Computed values

crystal	space group	theory	bulk modulus [GPa]
Pd<sub>2</sub>ScY	#225	PBEsol	110
Ca<sub>6</sub>Te<sub>2</sub>S<sub>3</sub>Se	#5	PET-OMat-S (machine-learned potential)	47